1. tetragonal BiCu3Ba2O6 in P4/mmm: TM electronic density of states near the Fermi level (within about 0.4 eV) 0.457 states/eV per atom
2. Mg2MnIr5B2 in P4/mbm, neutral Ir-on-Mn antisite, 40-atom cell: MS-B86bl (remark: not the ground state) electronic density of states near the Fermi level (within about 0.4 eV) 0.397 states/eV per atom, spin polarisation in the vicinity of the Fermi level 30.41 %, M_tot per cell 8.65 Bohr magnetons, maximum local spin moment 3.208 Bohr magnetons
3. tetragonal Rh4La2Ge3Si in P-4m2, Ag-on-Rh substitution (site 1 of 3), on 1 of 16 sublattice sites: hybrid DFT (HSE06) electronic density of states near the Fermi level (within about 0.4 eV) 0.484 states/eV per atom
4. hexagonal Fe2Mn3Si3 in P6_3/mcm, Mg-on-Mn substitution, on 1 of 12 sublattice sites: DFT (PBEsol) (remark: doubtful) electronic density of states near the Fermi level (within about 0.4 eV) 0.873 states/eV per atom, spin polarisation in the vicinity of the Fermi level -0.88 %, M_tot per cell 12.26 Bohr magnetons, maximum local spin moment 2.780 Bohr magnetons
5. CaPd3V4O12 in Im-3, Mo substituting for V, 1 in 8: SCAN+rVV10 electronic density of states near the Fermi level (within about 0.4 eV) 0.365 states/eV per atom, spin polarisation in the vicinity of the Fermi level 81.30 %, M_tot per cell 9 Bohr magnetons, maximum local spin moment 1.252 Bohr magnetons
6. monoclinic WTaSSe3 in Cm, P-on-Se substitution (site 1 of 6), on 1 of 12 sublattice sites: DFT (r2SCAN) electronic density of states near the Fermi level (within about 0.4 eV) 0.321 states/eV per atom
7. trigonal Sn4TaS6Se4 in P3m1, Bi-on-Sn substitution (site 2 of 4), on 1 of 12 sublattice sites: HSE06+D3(BJ) electronic density of states near the Fermi level (within about 0.4 eV) 0.156 states/eV per atom
8. tetragonal NiRh5S8 in I-4m2, neutral Rh vacancy (4-fold site), 28-atom supercell: hybrid DFT (HSE06) electronic density of states near the Fermi level (within about 0.4 eV) 0.466 states/eV per atom
9. Mn23C6 in Fm-3m, Ti substituting for Mn (12-fold site), 1 in 23: DFT (r2SCAN) (remark: doubtful) electronic density of states near the Fermi level (within about 0.4 eV) 0.760 states/eV per atom, spin polarisation in the vicinity of the Fermi level 12.90 %, M_tot per cell 29.21 Bohr magnetons, maximum local spin moment 3.481 Bohr magnetons
10. Mg19Sn2In3 in P1, far pair: r2SCAN+D3(BJ) electronic density of states near the Fermi level (within about 0.4 eV) 0.377 states/eV per atom
11. monoclinic Sc4GeAsTe2 in P2/m, Sb-on-As substitution, on 1 of 4 sublattice sites: WC electronic density of states near the Fermi level (within about 0.4 eV) 0.365 states/eV per atom
12. rhombohedral Al3Ag4 in R3: DFT (r2SCAN) electronic density of states near the Fermi level (within about 0.4 eV) 0.283 states/eV per atom
13. tetragonal Au2YSi2 in I4/mmm, Ge-on-Si substitution, on 1 of 10 sublattice sites: hybrid DFT (HSE06) electronic density of states near the Fermi level (within about 0.4 eV) 0.203 states/eV per atom
14. trigonal Al2W3Ti3C4 in P3m1: DFT (PBEsol) electronic density of states near the Fermi level (within about 0.4 eV) 0.452 states/eV per atom
15. hexagonal Hf3YN4 in P6_3/mmc: hybrid DFT (HSE06) electronic density of states near the Fermi level (within about 0.4 eV) 0.236 states/eV per atom
16. Heusler HfCo2Sn in Fm-3m, Ni substituting for Co, 1 in 16: DFT (r2SCAN) electronic density of states near the Fermi level (within about 0.4 eV) 0.175 states/eV per atom, spin polarisation in the vicinity of the Fermi level 65.86 %, maximum local spin moment 1.323 Bohr magnetons